Compound  Symmetry  System  Theory  Root-mean-square displacement of O along one axis at 0 K by HSE06 [Å]  Root-mean-square displacement of O along one axis at 298 K by HSE06 [Å]
Mg2TeO5  Cmcm, #63  element: O  harmonic phonons in HSE06 (as a correction to r²SCAN's)  0.0571  0.088